tetragonal BrClCs2I4Sn (No. 107), (001) biaxial strain, ε = +3%; MS2; calculated minimum direct band gap 1.135 eV
tetragonal RhY2Zn (No. 123), (001) biaxial strain, ε = -3%; WC; atomic volume 19.9 Å^3/atom